Computed values

| Crystal | Symmetry | System | Theory | Total spin-up minus spin-down population of the Co atoms [electrons] | Total spin-up minus spin-down population of the Ga atoms [electrons] | Total spin-up minus spin-down population of the O atoms [electrons] |
|---|---|---|---|---|---|---|
| β-Ga2O3 | C2/m | Co on Ga's site, charge +1, spin 1/2, on the Ga site with 6 O at a mean 2.00 Å, about Cs symmetry | r2SCAN on HSE06 geometries | 0.83 | 0.00 | 0.17 |